Formula  Symmetry  Case  Theory  Mean density of states in a window of roughly ±0.4 eV centred on E_F [states/eV per atom]
tetragonal CaLa₂Pt₂  P4/mbm  Va(Pt)⁰ center, 30-site supercell  OFR2  0.879